First-principles data

Formula; Symmetry; Method; Result
Y₂AuAs; Cmcm; r²SCAN; "Y–As nearest-neighbor distance 2.82 Å; Y–Au nearest-neighbor distance 2.95 Å"
Sr₂InSn₂; C2/m; r²SCAN; "intensity reflection coefficient at 450 nm 57 %; intensity reflection coefficient at 550 nm 52 %; intensity reflection coefficient at 633 nm 49 %; intensity reflection coefficient at 650 nm 50 %"
Nb3Ru3Pd2; Pmmm; r²SCAN; "Nb 4d PDOS per atom integrated over occupied states 4.1; barycentre of the filled part of the Nb 4d band referenced to the Fermi energy -2.73 eV; Ru 4d PDOS per atom integrated over occupied states 7.3; barycentre of the filled part of the Ru 4d band referenced to the Fermi energy -2.69 eV; Pd 4d PDOS per atom integrated over occupied states 9.1; barycentre of the filled part of the Pd 4d band referenced to the Fermi energy -4.02 eV"
BaPt2ZnGa; I-4m2; r²SCAN; "λ_dip (reflectance) 440 nm; reflectance at the dip 45 %"